Simulation summary

PBE gives B<sub>6</sub>AlSb<sub>7</sub> in Cm ([100] axis strained uniaxially by -1.2%) a d<sub>max</sub> from Sb to its first coordination shell of 2.597 Å and a mean ε<sub>trans</sub> of 0.292 %. MACE-MPA-0 (machine-learned potential) predicts that LaAlO<sub>3</sub> in I4/mcm has a formation energy per atom of -3.5 eV/atom. When La2Al2O6 (R-3c) is measured, the formation enthalpy is -3588 kJ/mol (298 K). PBE predicts that Ba<sub>2</sub>SrIrO<sub>6</sub> in Fm-3m ([001] axis strained uniaxially by -3%) (remark: not the ground state) has an electronic density of states near the Fermi level (within about 0.2 eV) of 0.388 states/eV per atom, a spin polarization P close to the Fermi level of 24.80 % and a highest spin moment of any atom of 1.180 μ_B. PET-MAD-S 1.6 (machine-learned potential) gives GaIn3O6 in R3 a volume per atom of 12 Å3/atom.